Computed values

formula; space group; functional; result
NbPt2Se5Te; P3m1, No. 156; PBEsol; N(E) within ~0.2 eV of E_F 0.378 states/eV per atom
Ti2WFe3; P4/mmm, No. 123; PBEsol+SOC; "N(E) within ~0.2 eV of E_F 0.731 states/eV per atom; maximum spin magnetic moment on a single atom 1.146 Bohr magnetons; maximum absolute site-resolved orbital moment m_orb 0.045 Bohr magnetons"